Simulation summary

NiSi (space group Pnma), randomly placed Co atoms on Ni sites, 12.0 per 100 lattice sites, or 24% of the Ni sites | DFT-PBEsol | typical distance from Co to the nearest Co: 2.70 Å | typical distance from Co to the nearest Ni: 2.66 Å | typical distance from Co to the nearest Si: 2.24 Å | typical distance from Ni to the nearest Ni: 2.65 Å | typical distance from Ni to the nearest Si: 2.26 Å | typical distance from Si to the nearest Si: 2.62 Å